Relaxed structures from a DFT study of ZrCp(NMe2)3 adsorbed on a free monolayer of h-BN

They can include metastable forms and reference structures, such as a clean host or a free molecule. Learned potentials proposed many of the starting structures, and made any amorphous part.

A slab (B25C11H23N28Zr), relaxed in r2SCAN+rVV10 with the first atom held:
88
Lattice="12.5026 0 0 -6.2513 10.8276 0 0 0 24" pbc="T T F"
B 0 1.444 5.028
N 1.248 0.723 5.038
N 8.751 0.723 5.049
N 11.251 0.723 5.023
B 2.497 1.445 5.045
B 4.999 1.444 5.047
B 7.5 1.445 5.05
B 10.001 1.444 5.035
N -0.002 2.889 5.024
N 2.499 2.888 5.01
N 5 2.888 5.016
N 7.5 2.888 5.033
N 10.001 2.889 5.03
B -1.252 3.611 5.022
B 1.25 3.61 5.015
B 3.749 3.609 5.008
B 6.25 3.61 5.018
B 8.75 3.61 5.028
N -1.252 5.054 5.027
N 1.249 5.054 5.011
N 3.749 5.054 5.007
N 6.25 5.054 5.002
N 8.75 5.054 5.014
B -2.502 5.776 5.022
B -0.001 5.776 5.028
B 2.499 5.776 5.016
B 5 5.775 5.005
B 7.5 5.776 4.995
N -2.502 7.22 5.027
N -0.001 7.22 5.046
N 2.499 7.22 5.034
N 5 7.219 5.007
N 7.5 7.219 4.975
B -3.753 7.942 5.01
B -1.252 7.942 5.049
B 1.249 7.941 5.05
B 3.75 7.941 5.028
B 6.25 7.942 4.995
N -3.753 9.384 5.035
N 3.75 9.385 5.039
N 6.249 9.385 5.01
B -5.003 10.107 5.037
B 5.001 10.107 5.019
N 3.748 0.723 5.06
N 6.25 0.723 5.061
N -1.252 9.385 5.066
N 1.249 9.385 5.062
B -2.503 10.107 5.059
B -0.002 10.107 5.067
B 2.499 10.107 5.052
H 2.336 4.079 7.494
H 7.257 7.906 7.484
H -1.014 2.407 7.61
H 4.004 2.432 7.568
H 4.726 10.609 7.655
H -3.003 8.814 7.761
H 5.871 8.722 8.216
H 0.766 3.835 8.269
C 1.838 3.681 8.389
C 6.907 8.43 8.383
C 11.165 0.403 8.517
C 11.43 1.788 8.493
C 3.594 2.1 8.532
N 2.154 2.284 8.591
H 3.872 1.051 8.656
C -3.372 9.145 8.744
N -4.76 9.572 8.686
H -2.72 9.948 9.097
H 2.179 4.302 9.235
H 6.925 7.691 9.201
H 4.111 2.67 9.32
Zr 1.084 0.674 9.364
H -3.245 8.303 9.442
C -0.872 2.217 9.828
C 4.951 10.799 9.865
H -0.635 3.222 10.145
H 4.803 9.787 10.213
C 11.484 1.095 10.677
N 2.073 0.55 11.177
H 2.553 2.588 11.291
H -4.582 9.336 11.445
H 11.584 1.094 11.752
C 2.49 1.709 11.936
C -4.264 10.207 12.023
H 3.479 1.553 12.393
H -3.29 9.972 12.479
H 1.792 1.94 12.758
H -4.979 10.345 12.852
